formula, space group, case, functional, remark, result
rhombohedral Br1 I1 Te1 Zr1, R3m, -, rVV10, -, formation energy -0.74 eV/atom
monoclinic Cs2 S3 Si1, C2/m, -, HSE06, -, computed band gap 4.07 eV
MAX-phase Mo2GaC, -, uniaxial strain ε = -1.6% along [0001], r2SCAN, -, mean transverse strain 0.731 %
orthorhombic Au3 Bi1 Co2 In2, Pmm2, under 8 GPa pressure, r2SCAN, -, density of states within about 0.2 eV of the Fermi level 0.532 states/eV per atom; spin polarisation near the Fermi level -36.03 %; largest spin moment on one atom 1.590 μB
hexagonal Sc1 Zn5, P6/mmm, -, vdW-DF-C09, doubtful: it includes the strain energy of another functional's geometry, formation energy -0.28 eV/atom
trigonal Mo1 Se2 Te4 W2, P3m1, -, OFR2, doubtful: it includes the strain energy of another functional's geometry, formation energy -0.28 eV/atom
černýite (Cu2CdSnS4), -, uniaxial strain ε = +0.5% along [100], PBEsol, -, "energy relative to the unstrained cell 0.057 meV/atom; uniaxial stress, positive in tension 0.210 GPa"
cubic C4H12Br4FeP, F-43m, (001) in-plane biaxial strain of -1%, DSH, -, net magnetic moment 0.23 μB/atom
trigonal Ga2 Mg2 S2 Se3, P-3m1, -, r2SCAN+D3(BJ), -, elastic constant C13 12.21 GPa; elastic constant C44 14.11 GPa; Poisson's ratio (Hill average) 0.253
tetragonal Ag1 Ga5 In1, P4/mmm, (110) in-plane biaxial strain of -1.2%, r2SCAN, -, "density of states within about 0.2 eV of the Fermi level 0.377 states/eV per atom; energy relative to the unstrained cell 0.013 meV/atom; mean in-plane stress, positive in tension -0.322 GPa"
Zr4Pd4In2BiSb, I-4, +1% biaxial strain in the (001) plane, MS0, -, computed band gap 0.51 eV
tetragonal Au2 In1 Sb1, P4/mmm, "uniaxial [100] strain of +1%, laterally clamped", PET-MAD-S 1.6 (machine-learned potential), -, "energy relative to the unstrained cell 0.619 meV/atom; uniaxial stress, positive in tension 0.850 GPa"
LaB4C4, P-6m2, -1.2% biaxial strain in the (0001) plane, PET-MAD-S 1.6 (machine-learned potential), -, "energy relative to the unstrained cell 5.832 meV/atom; mean in-plane stress, positive in tension -6.149 GPa"
cubic Cs2 I6 Po1, Fm-3m, "ε_biax = +4.5% in the (110) plane, all other strains zero", PBEsol, without LO-TO splitting, highest zone-center phonon frequency 138 cm-1
orthorhombic Ag1 As1 F4, Pmn2_1, using the AgSbF4 cell parameters, AM05, doubtful, hole mass (harmonic mean over directions) 3.930 m_e
V4NO, I41md, -, vdW-DF2, -, formation energy -1.04 eV/atom
hexagonal Cu1 La3 Se7 Sn1, P6_3, (0001) in-plane biaxial strain of -1%, r2SCAN, -, volume 26.6 Å³/atom
cubic Ca1 S2, Pa-3, -, vdW-DF-C09, -, hole mass (harmonic mean over directions) 0.961 m_e; shear modulus (Hill average) 14.34 GPa; Young's modulus (Hill average) 39.33 GPa; energy relative to the Pna21 structure 26.30 meV/atom; Poisson's ratio (Hill average) 0.371
trigonal Au2 Bi1 In1 Ni1, P3m1, -, LDA, -, density of states within about 0.2 eV of the Fermi level 0.537 states/eV per atom
rhombohedral Ba2 La1 O6 Ru1, R-3, uniaxial strain ε = +3% along [0001], HSE06, -, lattice constant a 5.997 Å; lattice constant c 15.08 Å; density 6.478 g/cm³; mean distance to the nearest neighbour 2.156 Å; shortest distance from Ru to its first shell of neighbours 1.951 Å; longest distance from Ru to its first shell of neighbours 1.951 Å
trigonal Cd1 Mg1 O6 Zn4, P3, "ε_biax = +3% in the (0001) plane, all other strains zero", r2SCAN, -, "mean in-plane stress, positive in tension 8.326 GPa"
trigonal Cu2 N2 Ti1, P-3m1, -, HSE06, -, bulk modulus 175 GPa
TaIrCo4, F-43m, +1.5% biaxial strain in the (001) plane, PBEsol, -, "density of states within about 0.2 eV of the Fermi level 1.614 states/eV per atom; spin polarisation near the Fermi level -59.54 %; largest spin moment on one atom 1.306 μB; orbital moment of the most magnetic element 0.054 μB; energy relative to the unstrained cell 6.502 meV/atom; mean in-plane stress, positive in tension 5.957 GPa"
monoclinic Fe2 Ni2 Pt3, Cm, -, r2SCAN, -, net magnetic moment 1.22 μB/atom